DFT results

With LDA, we obtain for a sheet of Mg4IBr7 (remark: doubtful: the cell and its end members may not have kept one structure) an E$_{mix}$ (reference: MgI$_2$ and MgBr$_2$ sheets of the same type) of 4.440 meV atom⁻¹.